First-principles data

Crystal  Space group  Case  Theory  Remark  Result
Pd14ZnAs (palladium zinc arsenide)  Amm2  neutral Zn antisite on the Pd site (Zn(Pd)) (site 1 of 7), 32-atom cell  GGA-PBEsol  -  D(E) averaged from about 0.4 eV below to about 0.4 eV above E_F 1.080 states/eV per atom
scheelite LaNbO4  -  Ge replacing Nb (Ge(Nb)), 1 in 8  r2SCAN+rVV10  -  ΔE_sub 6.35 eV
beta-PbO2  P42/mnm  Rh replacing Pb (Rh(Pb)), 1 in 8  MS0  -  calculated electronic gap between occupied and empty levels 0.000 eV
ScGe3  Cmcm  neutral Sc vacancy, 32-atom cell  r²SCAN  -  average displacement of first-nearest-neighbor atoms away from the defect site -0.071 Å; max. displacement of host atoms 0.100 Å
MgAu5Ag2  C2/m  Cd substituting for Mg, 1 in 4  PET-OMAD-S (machine-learned potential)  -  ΔE_sub 1.13 eV
InAuNiSn  P3m1  neutral Sn vacancy (site 3 of 3), 36-atom cell  GGA-PBEsol  -  D(E) averaged from about 0.4 eV below to about 0.4 eV above E_F 0.474 states/eV per atom
TeAsI  P21/m  two-dimensional crystal, 2 layers  HSE06+D3  -  calculated smallest valence-to-conduction band gap at the same k-point 1.512 eV
ordered Sn0.3Ge0.6Si0.1  Cm  C replacing Ge (C(Ge)) (site 2 of 6), 1 in 18  GGA-PBEsol  -  D(E) averaged from about 0.4 eV below to about 0.4 eV above E_F 0.097 states/eV per atom
MgBeHg4S6 (magnesium beryllium mercury sulfide)  Cm  -  GGA-PBEsol  -  formation enthalpy -0.52 eV/atom
intermetallic Pd2Cu7  P-31m  (0001) slab, 12.5 Å film  HSE  -  calculated electronic band gap 0.00 eV
intermetallic AuIn3  -  (100)-oriented slab, about 10 Å thick, with Ag for the outermost In  HISS+SOC  doubtful: the cells may differ in a second way, such as a distortion that only some of them made, so their differences needn't come from the stated change  D(E) averaged from about 0.2 eV below to about 0.2 eV above E_F 0.405 states/eV per atom
intermetallic CoNi3Cu2Al6  Amm2  -  HSE  -  D(E) averaged from about 0.4 eV below to about 0.4 eV above E_F 0.256 states/eV per atom
K2Na2HgAs2  R-3m  -  HSE  -  calculated smallest valence-to-conduction band gap at the same k-point 1.280 eV
Rb2UO4 (rubidium uranium oxide)  I4/mmm  (100) slab, 6.5 Å film  HSE  -  ionization potential (IP) 3.79 eV
intermetallic RuRh2Pt6  C2/m  -  MACE-MPA-0 (machine-learned potential)  -  average volume per atom 15.1 Å³/atom
Fe7Si (iron silicide)  I4/mmm  (100) slab, 7.9 Å film  GGA-PBEsol  -  average nearest-neighbor distance 2.373 Å; slab thickness between the outermost nuclei 5.978 Å; shortest interatomic distance d_min 2.332 Å
intermetallic Ni5AuSn2  Ama2  neutral Au vacancy (V(Au)), 48-atom cell  vdW-DF2  -  D(E) averaged from about 0.4 eV below to about 0.4 eV above E_F 0.699 states/eV per atom
BaAuGe  P63/mmc  Zn substituting for Au, 1 in 8  r2SCAN+SOC  doubtful: it includes the strain energy of another functional's geometry  ΔE_sub 0.38 eV
Bi2OS2  -  two-dimensional crystal  r2SCAN+D3(BJ)-ATM  -  E_vac − E_CBM 3.21 eV
ordered In0.875Ga0.125Se0.75S0.25  Pm  neutral In vacancy (V(In)) (site 4 of 7), 32-atom cell, from the pure elements  r²SCAN  doubtful: it includes the strain energy of another functional's geometry  ΔE_f 2.62 eV
intermetallic Ti4WRu3  P4/mmm  (110) slab, 6.5 Å film  PET-MAD-S 1.6 (machine-learned potential)  -  surface formation energy 2.89 J/m2
intermetallic Pd9AuSn2  P4/mmm  neutral Sn vacancy (V(Sn)), 24-atom cell, from the pure elements  r²SCAN  -  ΔE_f 3.31 eV
intermetallic LaAu2ZnAl2  P-3m1  (11-20) slab, 8.8 Å film  LDA  -  work function Φ 4.19 eV
ScFe4P2 (scandium iron phosphide)  P42/mnm  (001) slab, 7.0 Å film  HSE  -  magnetization M 1.57 μB per atom
GaB2P3  Cm  neutral B vacancy (site 4 of 4), 24-atom cell  r²SCAN  doubtful: the cell, or its vacuum, may be too small for this result  average displacement of first-nearest-neighbor atoms away from the defect site 0.292 Å; max. displacement of host atoms 0.647 Å
intermetallic SrMgNiGa  R3m  (11-20) slab, 8.5 Å film  HSE12s  -  work function Φ 3.19 eV
Ruddlesden-Popper Ba2SnO4  I4/mmm  C substituting for O (next to 1 Sn), 25% C  WC  -  total magnetization of the cell 2 Bohr magnetons; maximum spin magnetic moment on a single atom 1.741 Bohr magnetons
Ni8N  Fm-3m  (111) surface, 16.4 Å film  GGA-PBEsol  -  work function Φ 5.36 eV
CaRuSn  P4/nmm  -  BLYP  doubtful: it includes the strain energy of another functional's geometry  formation enthalpy -0.39 eV/atom
Sr3Sn4Sb (strontium tin antimonide)  I4/mcm  neutral Sr vacancy (V(Sr)) (11-fold site), 32-atom cell, from the pure elements  HSE  doubtful: it includes the strain energy of another functional's geometry  ΔE_f 3.15 eV
δ-Pd2Al3  P-3m1  (11-20) surface, 8.4 Å film  optPBE-vdW  -  work function Φ 4.80 eV
ordered LiCl0.75Br0.25  Pm-3m  Hg replacing Li (Hg(Li)) (next to 6 Cl), 1 in 16  r2SCAN0  -  calculated largest eigenvalue gap in the neighborhood of the Fermi level 3.056 eV; calculated electronic gap between occupied and empty levels 2.026 eV; total magnetization of the cell 1 Bohr magnetons; maximum spin magnetic moment on a single atom 0.473 Bohr magnetons